triclinic In2AlGaSe4 (P1, no. 1) by HSE12s (remark: doubtful: it includes the strain energy of another functional's geometry) → mixing energy relative to InAlSe2 and InGaSe2 in the P-1 structure 0.978 meV/atom